Simulation summary

crystal, space group, functional, V/N [A^3/atom]
SnRh2Y2, #15, r²SCAN, 21.3
Ni3Sb2S2, C2/m, r²SCAN, 17.4